Computed values

HSE06 gives Al2Ga4BP7 (R3m, no. 160) (remark: doubtful: it includes the strain energy of another functional's geometry) a formation enthalpy of -0.4 eV/atom.

Stillinger-Weber (force field) gives Zn2HgS2Se (Imm2, no. 44) a GH of 23.36 GPa, a modulus of elasticity (Hill average) of 63.32 GPa, a Poisson's ratio (Hill) of 0.355, a longitudinal wave velocity of the polycrystalline aggregate of 4.216 km s⁻¹, a transverse acoustic velocity vT in polycrystalline form of 1.998 km s⁻¹ and a Debye temperature ΘD from the average sound velocity of 237.3 K.

r²SCAN predicts that AlCd2AuSe4 (I-42m, no. 121) has a hole eff. mass (directional harmonic avg.) of 0.311 m0.

PBEsol gives Ta2AlLaO8 (Imm2, no. 44) an average electron effective mass of 1.25 m0.

TASK gives Zn2CdMgTe4 (R3m, no. 160) a hole eff. mass (directional harmonic avg.) of 0.348 m0.

r²SCAN+rVV10 gives Sn2GaCuO6 (R3, no. 146) a cell volume per atom of 11 A^3/atom.

BEEF-vdW gives Cu3Nb (P4/mmm, no. 123) an elastic constant C13 of 108.9 GPa, an elastic constant C33 of 171.7 GPa, an elastic constant C44 of 84.84 GPa, a Poisson's ratio (Hill) of 0.336, a longitudinal wave velocity of the polycrystalline aggregate of 4.845 km s⁻¹ and a transverse acoustic velocity vT in polycrystalline form of 2.407 km s⁻¹.

LDA predicts that IrNiHf2 (Fm-3m, no. 225) (remark: doubtful) has an average Fermi velocity of 4.419 10⁵ m/s.

LDA predicts that AgLiPd2Zr2 (Amm2, no. 38) has a formation enthalpy of -0.4 eV/atom.

r²SCAN+D3(BJ) gives AgNCO (P21/m, no. 11) a formation enthalpy of -0.3 eV/atom. Experiment gives it a formation enthalpy of -22.8 kcal/mol (cyanate, 298 K).

PBEsol on HSE06 bands with spin–orbit coupling gives AlB3P4 (Cm, no. 8) (remark: doubtful) a hole mobility μh at room temperature (averaged over directions) of 783.3 cm2/V·s, a 300 K average hole mobility in the plane of the applied strain of 362.8 cm2/V·s and a 300 K hole mobility in the direction normal to the strained plane of 1624 cm2/V·s.

r²SCAN gives Zn3Hg2Cd2Te7 (R3m, no. 160) a wavenumber of the lowest-lying optical phonon at the Brillouin zone centre (negative if imaginary) of 15.09 1/cm.